DFT results

## SnMgAsP (I212121), H_{i}
r²SCAN+rVV10 results
remark: may include the filling of a band
Eb of one added H atom: -1.55 eV

## Pt10Zr7 (Cmce), H_{i}
r²SCAN results
Eb of one added H atom: -0.12 eV
volume occupied by a single inserted H atom: 2.8 Å^3
ΔM_tot of the cell on adding one H atom: 0.00 Bohr magnetons

## BeZnGe2N4 (I-4), H_{i}
r²SCAN results
remark: may include the filling of a band
Eb of one added H atom: -2.70 eV

## Pd3Te4 (C2/m), H_{i}
r²SCAN results
Eb of one added H atom: -0.79 eV
volume occupied by a single inserted H atom: 5.9 Å^3
ΔM_tot of the cell on adding one H atom: 0.00 Bohr magnetons